{"formula": "Ge3PSe4Y8", "sg": "R-3m", "xc": "DFT-r2SCAN", "ε_2^inter(0.5 eV)": 1.2, "ε_2^inter(0.75 eV)": 3.1, "ε_2^inter(1 eV)": 4.1, "ε_2^inter(1.25 eV)": 7.6, "ε_2^inter(1.5 eV)": 11, "ε_2^inter(2 eV)": 9.8}
{"formula": "CCuHf2", "sg": "Cmcm", "xc": "DFT-r2SCAN", "ε_2^inter(0.5 eV)": 31, "ε_2^inter(0.75 eV)": 32, "ε_2^inter(1 eV)": 29, "ε_2^inter(1.25 eV)": 24, "ε_2^inter(1.5 eV)": 22, "ε_2^inter(2 eV)": 15}
{"formula": "Rh2SbTe2", "sg": "P6_3/mmc", "xc": "r²SCAN+rVV10", "ε_2^inter(0.5 eV)": 49, "ε_2^inter(0.75 eV)": 35, "ε_2^inter(1 eV)": 39, "ε_2^inter(1.25 eV)": 36, "ε_2^inter(1.5 eV)": 26, "ε_2^inter(2 eV)": 15}
{"formula": "Ga4NiRu2Sc", "sg": "R-3m", "xc": "DFT-r2SCAN", "ε_2^inter(3 eV)": 10, "ε_2^inter(5 eV)": 7.8}
{"formula": "CuGeSiTi", "sg": "P4/nmm", "xc": "DFT-r2SCAN", "ε_2^inter(0.5 eV)": 43, "ε_2^inter(0.75 eV)": 24, "ε_2^inter(1 eV)": 25, "ε_2^inter(1.25 eV)": 26, "ε_2^inter(1.5 eV)": 33, "ε_2^inter(2 eV)": 23}
{"formula": "CuPd4Te", "sg": "Cmcm", "xc": "DFT-r2SCAN", "ε_2^inter(3 eV)": 11, "ε_2^inter(5 eV)": 6.3}
{"formula": "NbV4W5", "sg": "P4/mmm", "xc": "DFT-r2SCAN", "ε_2^inter(3 eV)": 20, "ε_2^inter(5 eV)": 23}
{"formula": "Lu5Ga3", "sg": "P63/mcm", "xc": "DFT-r2SCAN", "ε_2^inter(3 eV)": 8.4, "ε_2^inter(5 eV)": 7.0}
{"formula": "YBi2F11", "sg": "Ibam", "xc": "DFT-r2SCAN", "ε_2^inter(0.5 eV)": 16, "ε_2^inter(0.75 eV)": 12, "ε_2^inter(1 eV)": 6.8, "ε_2^inter(1.25 eV)": 1.0, "ε_2^inter(1.5 eV)": 0.23, "ε_2^inter(2 eV)": 0.04}
{"formula": "RhZnGa4", "sg": "I4/mcm", "xc": "DFT-r2SCAN", "ε_2^inter(3 eV)": 19, "ε_2^inter(5 eV)": 7.9}
{"formula": "SrAu4In6", "sg": "I-42m", "xc": "DFT-r2SCAN", "ε_2^inter(3 eV)": 8.3, "ε_2^inter(5 eV)": 3.0}
{"formula": "Ti3PtC", "sg": "Imma", "xc": "DFT-r2SCAN", "ε_2^inter(0.5 eV)": 38, "ε_2^inter(0.75 eV)": 34, "ε_2^inter(1 eV)": 32, "ε_2^inter(1.25 eV)": 31, "ε_2^inter(1.5 eV)": 23, "ε_2^inter(2 eV)": 17}